Calculated properties

Cd4Pb2Se3Te3 (P3m1) by GLLB-SC -> theoretical smallest direct gap 1.231 eV
B6P (R-3m), under biaxial strain of +2% in the (10-10) plane by GGA-PBEsol -> ε_s 7.9
t-ZrO2, ε = +2% along [110], all other strain components zero by PET-OMat-S (machine-learned potential) -> strain-induced change in total energy 5.933 meV atom⁻¹, σ_uniaxial (tensile > 0) 8.115 GPa
GeSi2N4 (Cc), [010] axis strained uniaxially by -0.5% by DFT-LDA -> theoretical energy gap 3.35 eV